Computed values

crystal	system	theory	remark	log10 of the net rate per site in s⁻¹, ignoring competing reactions (150 °C)	log10 of the net rate per site in s⁻¹, ignoring competing reactions (250 °C)	log10 of the net rate per site in s⁻¹, ignoring competing reactions (350 °C)
amorphous SiO2 with 4.1 OH per nm²	reaction O-[C4H12NSi]* + Ru(dmpd)2 → O-Ru(dmpd)* + [C4H12NSi]dmpd (Ru(dmpd)2 = bis(2,4-dimethylpentadienyl)ruthenium) at a full inhibitor layer of bis(dimethylamino)dimethylsilane (bound by SiMe2(NMe2)2 + H* → SiC4H12N* + C2H7N; 2.1 per nm²), 1.45 nm² cell, gas at 10 Pa	transition-state theory on rev-vdW-DF2//r2SCAN+rVV10	not checked against measurements; a higher saddle may lie on the way; a spectator ligand has slipped on or left its metal; one patch of a glass that a learned potential made; the slab has a lower form; with estimated vibrations	-48.6	-39.6	-33.5